Sn3TeSe3 in P21/m | r²SCAN+rVV10 | Sn 5s orbital occupancy per atom 1.7 | E_F-referenced center of mass of the occupied Sn 5s partial DOS -6.53 eV | Sn 5p orbital occupancy per atom 2.0 | Te 5s orbital occupancy per atom 1.8 | E_F-referenced center of mass of the occupied Te 5s partial DOS -11.44 eV | Te 5p orbital occupancy per atom 4.3
Au8In3 in C2/m | r2SCAN | Au 5d orbital occupancy per atom 9.7 | E_F-referenced center of mass of the occupied Au 5d partial DOS -4.75 eV | In 5s orbital occupancy per atom 1.3 | E_F-referenced center of mass of the occupied In 5s partial DOS -6.13 eV | In 5p orbital occupancy per atom 2.4 | E_F-referenced center of mass of the occupied In 5p partial DOS -4.28 eV
NaGa2VO6 in C2/c | r2SCAN | Ga 4s orbital occupancy per atom 0.5 | VBM-referenced center of mass of the occupied Ga 4s partial DOS -5.54 eV | Ga 4p orbital occupancy per atom 0.7 | VBM-referenced center of mass of the occupied Ga 4p partial DOS -3.38 eV | V 3d orbital occupancy per atom 2.9 | VBM-referenced center of mass of the occupied V 3d partial DOS -3.54 eV
KLi2MnBr6 in P-1 | r²SCAN+U+rVV10 | K 3p orbital occupancy per atom 6.0 | VBM-referenced center of mass of the occupied K 3p partial DOS -12.37 eV | Mn 3d orbital occupancy per atom 5.1 | VBM-referenced center of mass of the occupied Mn 3d partial DOS -3.80 eV | Br 4p orbital occupancy per atom 5.6 | VBM-referenced center of mass of the occupied Br 4p partial DOS -1.66 eV
Y2Co15Cu2 in R-3m | r2SCAN | Y 4d orbital occupancy per atom 2.3 | E_F-referenced center of mass of the occupied Y 4d partial DOS -2.80 eV | Co 3d orbital occupancy per atom 7.8 | E_F-referenced center of mass of the occupied Co 3d partial DOS -2.88 eV | Cu 3d orbital occupancy per atom 9.7 | E_F-referenced center of mass of the occupied Cu 3d partial DOS -3.34 eV
Mg6Bi3Sb in Cmc21 | r²SCAN+rVV10 | Bi 6s orbital occupancy per atom 1.8 | VBM-referenced center of mass of the occupied Bi 6s partial DOS -10.76 eV | Bi 6p orbital occupancy per atom 4.9 | VBM-referenced center of mass of the occupied Bi 6p partial DOS -2.19 eV | Sb 5s orbital occupancy per atom 1.8 | VBM-referenced center of mass of the occupied Sb 5s partial DOS -8.91 eV
Mn4Ir7Ge6 in Im-3m | r2SCAN | Mn 3d orbital occupancy per atom 5.4 | E_F-referenced center of mass of the occupied Mn 3d partial DOS -3.37 eV | Ir 5d orbital occupancy per atom 8.1 | E_F-referenced center of mass of the occupied Ir 5d partial DOS -3.12 eV | Ge 4s orbital occupancy per atom 1.5 | E_F-referenced center of mass of the occupied Ge 4s partial DOS -9.37 eV
C4H5AgN2 in P21/c | r²SCAN+rVV10 | Ag 4d orbital occupancy per atom 9.7 | VBM-referenced center of mass of the occupied Ag 4d partial DOS -2.68 eV | C 2p orbital occupancy per atom 2.8 | VBM-referenced center of mass of the occupied C 2p partial DOS -5.10 eV | N 2p orbital occupancy per atom 3.7 | VBM-referenced center of mass of the occupied N 2p partial DOS -4.66 eV